Simulation summary

zinc telluride (ZnTe) (P3m1, trigonal) by DFT-r2SCAN -> lowest optical-branch frequency at the BZ center (negative for an imaginary mode) 17.70 1/cm
L11 PtCu (R-3m, rhombohedral), at 6 GPa by DFT-r2SCAN -> lowest optical-branch frequency at the BZ center (negative for an imaginary mode) 118.7 1/cm